compound  symmetry  case  method  isotropic ¹⁴N hfcc [MHz]  dipolar hyperfine coupling T of ¹⁴N (A∥ = A_iso + 2T) [MHz]  ¹⁴N NQCC [MHz]  ∫(ρ↑ − ρ↓) dV over the atom's Voronoi cell [electrons]
wurtzite AlN  P63mc  Au on Al's site, charge +1, spin 3/2, about C3v symmetry, nucleus: N with 3 Al at 1.89 to 1.90 Å and 1 Au at 2.12 Å, 2.12 Å from the atom with the most spin  DD-PBE0 on HSE06 geometries  5.72  5.66  4.05  0.416